Calculated properties

Zr2Ti3C5 (Immm) by DFT (PBEsol) => heat of formation -0.86 eV/atom